DFT results

* InGa2AlO6 (space group R3): PBEsol static dielectric constant κ 14
* ZrC (space group F-43m), on the lattice of SnC: LDA incompressibility 156 GPa; vs experiment: unstrained ZrC (Fm-3m): bulk modulus 220 GPa (single crystal, 298 K)
* Hg2AsF (space group P-6m2), +0.75% biaxial strain in the (0001) plane: PBE+D3(BJ) computed band gap 0.0 eV
* Na4SnO4 (space group P-1), -4.5% uniaxial strain along [001]: PBEsol largest Na–ligand distance in the first coordination shell 2.661 Å, mean transverse strain ε<sub>trans</sub> 1.491 %